Calculated properties

Sr3Bi2Fe2O9 in Fmm2 by r2SCAN => mass per unit volume 6.49 g/cm3, energy relative to competing phases 62 meV atom⁻¹, cohesive energy per atom 4.90 eV atom⁻¹, DOS at E_F 0.16 per eV per atom
Mn2TiAl in Fm-3m by r2SCAN => mass per unit volume 5.72 g/cm3, cohesive energy per atom 3.98 eV atom⁻¹, DOS at E_F 0.472 per eV per atom
calcium dihydroxide in P-3m1 by r2SCAN+rVV10 => mass per unit volume 2.34 g/cm3, energy relative to competing phases -40 meV atom⁻¹, cohesive energy per atom 4.57 eV atom⁻¹; vs measured: density 2.24 g/cm³ (293 K), cohesive energy 2097.9 kJ/mol (298 K, standard enthalpy of atomisation)
CoMoF6 in R-3 by r2SCAN+U => mass per unit volume 4.19 g/cm3
LiZrPtGa in F-43m by r2SCAN => mass per unit volume 9.60 g/cm3, energy relative to competing phases -94 meV atom⁻¹, cohesive energy per atom 4.87 eV atom⁻¹
silver vanadium trioxide in I-4 by PBE => mass per unit volume 3.07 g/cm3, energy relative to competing phases 24 meV atom⁻¹, cohesive energy per atom 5.13 eV atom⁻¹; vs measured: AgVO3 (orthorhombic): density 5200 kg/m³
Re3B in Pnma by PBE => mass per unit volume 18.76 g/cm3, energy relative to competing phases 18 meV atom⁻¹, cohesive energy per atom 7.63 eV atom⁻¹, DOS at E_F 0.61 per eV per atom; vs measured: Re3B (orthorhombic, Cmcm): density 19.36 g/cm³ (theoretical density)
RbEuGdS3 in P3m1 by PBE => mass per unit volume 4.91 g/cm3, energy relative to competing phases 36 meV atom⁻¹, cohesive energy per atom 4.53 eV atom⁻¹
DyZnGa2Ge3 in P1 by r2SCAN => mass per unit volume 6.24 g/cm3, DOS at E_F 0.373 per eV per atom
CsKAs2O6 in P2_1 by r2SCAN => mass per unit volume 3.56 g/cm3, energy relative to competing phases 10 meV atom⁻¹, cohesive energy per atom 4.09 eV atom⁻¹
Na3H(OH)2 in Cccm by PBE => mass per unit volume 1.57 g/cm3, energy relative to competing phases 15 meV atom⁻¹, cohesive energy per atom 3.06 eV atom⁻¹
GaAlTe2 in Cm by r2SCAN+D4 => mass per unit volume 4.67 g/cm3, energy relative to competing phases -6 meV atom⁻¹
Re3PS3 in R-3 by r2SCAN => mass per unit volume 8.56 g/cm3, cohesive energy per atom 5.44 eV atom⁻¹
V3B2C2 in R-3m by PBE => mass per unit volume 5.54 g/cm3, energy relative to competing phases 83 meV atom⁻¹, cohesive energy per atom 6.89 eV atom⁻¹, DOS at E_F 0.44 per eV per atom
Rb2CaPbBr6 in C2/m by r2SCAN+rVV10 => mass per unit volume 4.35 g/cm3, energy relative to competing phases 7 meV atom⁻¹, cohesive energy per atom 3.41 eV atom⁻¹
ScMgAl4 in F-43m by r2SCAN => mass per unit volume 2.71 g/cm3, energy relative to competing phases 80 meV atom⁻¹, cohesive energy per atom 3.60 eV atom⁻¹, DOS at E_F 0.57 per eV per atom
RbLiB2O4 in P2_1 by r2SCAN => mass per unit volume 2.88 g/cm3, energy relative to competing phases 52 meV atom⁻¹, cohesive energy per atom 5.71 eV atom⁻¹
MnOF2 in Cc by r2SCAN => mass per unit volume 4.33 g/cm3, energy relative to competing phases 69 meV atom⁻¹, cohesive energy per atom 4.29 eV atom⁻¹
Hg2V3F12 in C2/m by r2SCAN+U => mass per unit volume 2.99 g/cm3, energy relative to competing phases 25 meV atom⁻¹
TiV2Mo in F-43m by PBE => mass per unit volume 6.89 g/cm3, energy relative to competing phases 57 meV atom⁻¹, cohesive energy per atom 5.59 eV atom⁻¹, DOS at E_F 1.49 per eV per atom
CaZnMn2O4 in Cmmm by PBE+U => mass per unit volume 4.96 g/cm3
C3H7O3Br in P1, no spin by r2SCAN+D4 => mass per unit volume 1.83 g/cm3
K5AuAs2 in P6_3/mmc by r2SCAN+rVV10 => mass per unit volume 3.36 g/cm3, energy relative to competing phases -15 meV atom⁻¹, cohesive energy per atom 2.37 eV atom⁻¹
sodium tetratungstate in Cm by r2SCAN+rVV10 => mass per unit volume 6.34 g/cm3, energy relative to competing phases 31 meV atom⁻¹, cohesive energy per atom 6.15 eV atom⁻¹